When TiMgBi2O6 (R3, rhombohedral) is calculated with HSE06 hybrid DFT, the computed least direct gap is 3.98 eV.

We ran G0W0@HSE06 on Sr2La2CoW2O12 (R-3m) and found that its least direct gap within one spin by G0W0 from HSE06 is 3.24 eV, its splitting of the conduction edge between the spins by G0W0 from HSE06 is 0.19 eV, its band gap by G0W0 from HSE06 is 3.02 eV and its splitting of the valence edge between the spins by G0W0 from HSE06 is 0.99 eV.

When Cr2Sr3O7 (I4/mmm, tetragonal) is calculated with r2SCAN+U (remark: not an altermagnet), the spin polarisation of a current along its best direction is 0.00 %, the largest altermagnetic splitting is 0.00 eV and the mean altermagnetic splitting is 0.000 eV.

We ran r2SCAN meta-GGA on Nb3B2 (P4/mbm) and found that its volume is 13 Å³/atom.

When the (211) face of Co4Zr4Si7 (I4/mmm, tetragonal) (spin-restricted) is calculated with r2SCAN meta-GGA, the surface energy is 2.2 J/m2.

We ran HSE06 hybrid DFT on CdZnSi2P4 (I-4) and found that its Young's modulus is 125.3 GPa, its shear modulus is 50 GPa, its bulk modulus is 87 GPa and its universal index of elastic anisotropy is 0.54.

When the (105) face of PtTbGe2 (Immm, orthorhombic) is calculated with r2SCAN meta-GGA, the work function is 4.1 eV.

We ran r2SCAN+rVV10 on the (114) face of Sn4Mn (I4/mmm, tetragonal) and found that its surface energy is 0.8 J/m2.